## non-crystalline SiO2 with 4.1 surface OH groups per square nanometer, reaction CoCp(CO)2 → Co(C5H5)(CO)* + CO (CoCp(CO)2 = dicarbonyl(cyclopentadienyl)cobalt), simulation cell cross-section 1.45 nm²
r2SCAN+rVV10 results
remark: one patch of a glass that a learned potential made; the slab has a lower form
product-state length of the newly formed Co–O bond: 1.99 Å